{"compound": "Cu4OF5", "space_group": "P2/c", "method": "r2SCAN+U", "calculated lowest direct bandgap [eV]": 0.09}
{"compound": "Ba6PtRu2O12Cl2", "space_group": "P-3m1", "method": "r2SCAN", "mean atomic spin moment of ruthenium including its induced spin density [μB]": 3}
{"compound": "YMgSi3", "space_group": "Cmcm", "method": "r2SCAN", "DOS at the Fermi level [per eV per atom]": 0.41}
{"compound": "MnPd9Ga2", "space_group": "P4/mmm", "method": "r2SCAN", "normalized volume derivative of the magnetic moment, (V/M)(dM/dV)": 0.36, "bulk modulus (K) [GPa]": 171}
{"compound": "RbThTe2Cl", "space_group": "P21/m", "method": "r2SCAN+rVV10", "energy separation ΔE to the next valence band [eV]": 0.12}
{"compound": "FeCuZn3", "space_group": "P21/m", "method": "r2SCAN", "dNN(Fe–Fe) [angstrom]": 2.50, "Fe–Zn nearest-neighbor distance [angstrom]": 2.55, "Cu–Zn nearest-neighbor distance [angstrom]": 2.58, "dNN(Zn–Zn) [angstrom]": 2.58}
{"compound": "Nb2WRh9", "space_group": "P4/mmm", "method": "r2SCAN", "N_4d(EF) of Nb in states/(eV·Nb atom)": 0.23, "N_5d(EF) of W in states/(eV·W atom)": 0.29, "N_4d(EF) of Rh in states/(eV·Rh atom)": 0.55}
{"compound": "Cs3Y3PuS8", "space_group": "R-3m", "method": "r2SCAN+rVV10", "electron effective mass in the ab plane [m0]": 7.1}